r2SCAN+rVV10 gives a free-standing (0001) film of 10 cation layers cut from wurtzite (P63mc) ZnO (2×2 cell, with 2 × (OH⁻ added on the positive face and H⁺ added on the negative face) per 36 Å² cell) (remark: not checked against measurements) a mean cation Bader charge in cation layer 7 (counted from the polarization's positive face) of 1.27 e, a mean cation Bader charge in cation layer 8 (counted from the polarization's positive face) of 1.27 e, a mean cation Bader charge in cation layer 9 (counted from the polarization's positive face) of 1.27 e and a mean cation Bader charge in cation layer 10 (counted from the polarization's positive face) of 1.26 e.